aqueous conversion of [Sc(C2H6O7P2)(H2O)5]⁺ (capped trigonal prismatic, singlet, ligand bound by 2 phosphoryl O, protonated at alcohol O and phosphoryl O ×2) to [Sc(C2H6O7P2)(H2O)4]⁺ (octahedral, singlet, ligand bound by 2 phosphoryl O, protonated at alcohol O and phosphoryl O ×2), balanced by liquid water; ligand, in any protonation state: 1-hydroxyethane-1,1-diphosphonate
functional: LC-ωPBE-D3(BJ)/SMD//B3LYP-D4 with no outer waters
remark: not checked against measurements
standard ΔG at 25 °C: -8.3 kJ/mol

aqueous conversion of [CuBr(H2O)4]⁺ (square pyramidal, doublet) to [CuBr(H2O)3]⁺ (square planar, doublet), liquid water as the balancing species
functional: ωB97M-V/SMD//B3LYP-D4 with no outer waters
remark: not checked against measurements
standard ΔG at 25 °C: 16.3 kJ/mol

aqueous conversion of [Ru(S2O3)(H2O)5]⁺ (octahedral, doublet, ligand bound by 1 S) to [Ru(S2O3)(H2O)4]⁺ (octahedral, doublet, ligand bound by 1 S and 1 sulfuryl O), balanced by liquid water; ligand, in any protonation state: thiosulfate
functional: ωB97M-V/SMD//B3LYP-D4 with no outer waters
remark: not checked against measurements
standard ΔG at 25 °C: 4.9 kJ/mol

aqueous conversion of [La(C4H4O6)(H2O)7]⁺ (capped square antiprismatic, singlet, ligand bound by 2 carboxyl O, protonated at alcohol O ×2) to [La(C4H4O6)(H2O)6]⁺ (tricapped trigonal prismatic, singlet, ligand bound by 2 alcohol OH and 1 carboxyl O, protonated at coordinated alcohol O ×2), balanced by liquid water; ligand, in any protonation state: L-tartrate
functional: ωB97M-V/SMD//B3LYP-D4 with no outer waters
remark: not checked against measurements
standard ΔG at 25 °C: -0.7 kJ/mol

aqueous conversion of [WO(HO2)(O2)2(H2O)]⁻ (distorted pentagonal bipyramidal, singlet, ligand bound by 5 O, protonated at O) to [WO(H2O2)(O2)2(OH)]⁻ (pentagonal bipyramidal, singlet, ligand bound by 4 O and 1 OH, protonated at O and coordinated O), balanced by liquid water; ligand, in any protonation state: peroxide
functional: LC-ωPBE-D3(BJ)/SMD//B3LYP-D4 with no outer waters
remark: not checked against measurements; a structure keeps a stray imaginary mode
standard ΔG at 25 °C: -0.9 kJ/mol

aqueous conversion of [In(SO4)(OH)(H2O)4] (octahedral, singlet, ligand bound by 1 sulfuryl O) to [In(SO4)(OH)(H2O)5] (pentagonal bipyramidal, singlet, ligand bound by 1 sulfuryl O), balanced by liquid water; ligand, in any protonation state: sulfate
functional: ωB97M-V/SMD//B3LYP-D4 with no outer waters
remark: not checked against measurements
standard ΔG at 25 °C: 23.5 kJ/mol

aqueous conversion of [Nb(C4H4O6)(OH)3(H2O)] (distorted octahedral, singlet, ligand bound by 1 alcohol O and 1 carboxyl O, protonated at alcohol O and carboxyl O) to [NbO(C4H5O6)(OH)2(H2O)] (octahedral, singlet, ligand bound by 1 alcohol O and 1 carboxyl O, protonated at alcohol O and carboxyl O ×2), balanced by liquid water; ligand, in any protonation state: L-tartrate
functional: ωB97M-V/SMD//B3LYP-D4 with no outer waters
remark: not checked against measurements
standard ΔG at 25 °C: 14.7 kJ/mol

the aqueous conversion of [Cu(C3H2O4)2(H2O)]³⁻ (T-shaped, singlet, ligand bound by 2 carboxyl O) to [Cu(C3H2O4)2(H2O)2]³⁻ (tetrahedral, singlet, ligand bound by 2 carboxyl O), balanced by liquid water; ligand, in any protonation state: malonate
functional: ωB97M-V/SMD//B3LYP-D4 with 12 explicit outer waters and a learned potential's vibrations
remark: not checked against measurements; unsure by about 10 kJ/mol
standard ΔG at 25 °C: 30.0 kJ/mol

the aqueous conversion of [CeF(H2O)7]³⁺ (square antiprismatic, singlet) to [CeF(H2O)6]³⁺ (pentagonal bipyramidal, singlet), balanced by liquid water
functional: PBE0-D3(BJ)/SMD//B3LYP-D4 with no outer waters
remark: not checked against measurements
standard ΔG at 25 °C: 10.0 kJ/mol

aqueous conversion of [Mo(OH)5(H2O)]⁻ (distorted octahedral, triplet) to [Mo(OH)5]⁻ (trigonal bipyramidal, triplet), liquid water as the balancing species
functional: r2SCAN-D4/SMD//B3LYP-D4 with no outer waters
remark: not checked against measurements
standard ΔG at 25 °C: -12.2 kJ/mol

aqueous conversion of [PbF2(H2O)] (distorted trigonal pyramidal, singlet) to [PbF2] (bent, singlet), liquid water as the balancing species
functional: PBE0-D3(BJ)/SMD//B3LYP-D4 with no outer waters
remark: not checked against measurements
standard ΔG at 25 °C: 6.6 kJ/mol

aqueous conversion of [In(C2H7O7P2)(H2O)4]²⁺ (octahedral, singlet, ligand bound by 2 phosphoryl O, protonated at alcohol O and phosphoryl O ×3) to [In(C2H7O7P2)(H2O)6]²⁺ (capped octahedral, singlet, ligand bound by 1 phosphoryl O, protonated at alcohol O and phosphoryl O ×3), balanced by liquid water; ligand, in any protonation state: 1-hydroxyethane-1,1-diphosphonate
functional: ωB97M-V/SMD//B3LYP-D4 with 12 explicit outer waters and a learned potential's vibrations
remark: not checked against measurements; unsure by about 10 kJ/mol
standard ΔG at 25 °C: 30.0 kJ/mol